Fe₃Sc₅O₁₂ in P31m | r2SCAN | maximum atomic magnetic moment μ_max: 3.70 μ_B | magnetisation μ0M: 0.00 T | ferromagnetic stabilization energy relative to the lowest competing magnetic order: -253 meV per magnetic atom
La2Co2O5 in Pnma | r²SCAN+U | maximum atomic magnetic moment μ_max: 2.51 μ_B | magnetisation μ0M: 0.00 T | ferromagnetic stabilization energy relative to the lowest competing magnetic order: -56 meV per magnetic atom
Th₂CoC₂ in I4/mmm | r²SCAN+rVV10 | maximum atomic magnetic moment μ_max: 1.44 μ_B | magnetisation μ0M: 0.00 T | magnitude of the spin polarisation P at the Fermi energy: 0.00 % | ferromagnetic stabilization energy relative to the lowest competing magnetic order: -26.2 meV per magnetic atom
Fe3Ga2Ge in P6/mmm | r2SCAN (remark: the magnetic order is undecided) | maximum atomic magnetic moment μ_max: 2.16 μ_B | magnetisation μ0M: 0.77 T | magnitude of the spin polarisation P at the Fermi energy: 6 % | ferromagnetic stabilization energy relative to the lowest competing magnetic order: 0.0 meV per magnetic atom
Y2Sc2ZrP3 in Ama2 | r²SCAN+rVV10 (remark: the magnetic order is undecided) | maximum atomic magnetic moment μ_max: 0.29 μ_B | magnetisation μ0M: 0.04 T | magnitude of the spin polarisation P at the Fermi energy: 0.00 % | ferromagnetic stabilization energy relative to the lowest competing magnetic order: 1 meV per magnetic atom
Mg3FeInN4 in P21/c | r2SCAN | maximum atomic magnetic moment μ_max: 3.23 μ_B | magnetisation μ0M: 0.00 T | ferromagnetic stabilization energy relative to the lowest competing magnetic order: -605 meV per magnetic atom
Ni₂Sc₂Te₅ in P2₁/m | r²SCAN+rVV10 | maximum atomic magnetic moment μ_max: 0.55 μ_B | magnetisation μ0M: 0.00 T | magnitude of the spin polarisation P at the Fermi energy: 0.00 % | ferromagnetic stabilization energy relative to the lowest competing magnetic order: -9 meV per magnetic atom
MnNbMo₆S₁₆ in P-6m2 | r2SCAN (remark: the magnetic order is undecided) | maximum atomic magnetic moment μ_max: 2.07 μ_B | magnetisation μ0M: 0.02 T | magnitude of the spin polarisation P at the Fermi energy: 55 % | ferromagnetic stabilization energy relative to the lowest competing magnetic order: 0.0 meV per magnetic atom